Computed values

When B substituting for Si at the (211) twin boundary in C11b MoSi2 (substituting for Si 2.5 Å from the boundary plane, one solute atom per 0.85 nm²) is calculated with r2SCAN meta-GGA (remark: not checked against measurements), the impurity segregation energy with respect to a substitutional lattice site in bulk MoSi₂ (negative if bound) is -0.04 eV.